formula; symmetry; case; method; remark; result
Ag; Fm-3m, No. 225; Sc diffusing by the vacancy mechanism, replacing silver, with a silver-site vacancy as its partner; r2SCAN; -; "Bader charge of Sc in the lowest-energy configuration 1.61 e; μ(Sc) in the lowest-energy state 0 μB; ground-state relaxation volume -2.3 Å³; shortest Sc-Ag distance in the lowest-energy state 2.91 Å"
an extra Sc atom in hydrogenated amorphous silicon nitride (SiN:H) with 20% H; -; charge +1, mean over cells' lowest sites; r2SCAN; "the glass is a bond-switching model; the guest binds to a flaw of the glass in some cells"; "Bader charge of Sc 1.98 e; total spin moment of the cell 0.0 μB"
wurtzite AlN; P63mc; Sc on Al's site next to Sc on Al's site, charge 0, atom: Sc with 5 N at 2.04 to 2.88 Å, part of the defect; r2SCAN; -; ground-state Bader charge of Sc 1.84 e
TiN; Fm-3m, No. 225; Sc diffusing by the vacancy mechanism, replacing titanium, with a titanium-site vacancy as its partner; r2SCAN; -; "Bader charge of Sc in the lowest-energy configuration 1.78 e; μ(Sc) in the lowest-energy state 0 μB; ground-state relaxation volume 0.1 Å³; shortest Sc-N distance in the lowest-energy state 2.16 Å"